First-principles data

amorphous SiO2 with 4.1 OH per nm², carrying the product of O-H* + Ru(C6H6)(chd) → O-Ru(C6H6)(chd·H)*, reaction Ru(C6H6)(chd·H)* + H2 → RuH(C6H6)* + chd·H2, 1.45 nm² supercell, gas pressure 10 Pa / transition-state theory on rev-vdW-DF2//r²SCAN+rVV10 (remark: not checked against measurements; a lower path may exist; one patch of a glass that a learned potential made; the precursor's own reaction is doubtful; the reference surface relaxed to a lower form; the slab has a lower form) / log10 of the rate constant of the reaction from the adsorbed state in s⁻¹ (250 °C): 1.3